First-principles data

C3H9ClSi [P21/m] (+1% biaxial strain in the (100) plane) was studied in HSE12s, where its calculated E_g equals 7.3 eV.

Fe4Ge2IrNi [P-4m2] was studied in HISS, where its DOS near E_F (about ±0.2 eV) equals 0.242 states/eV per atom, its spin polarization near E_F equals 32.13 % and its largest local magnetic moment (spin contribution) equals 3.243 μ_B.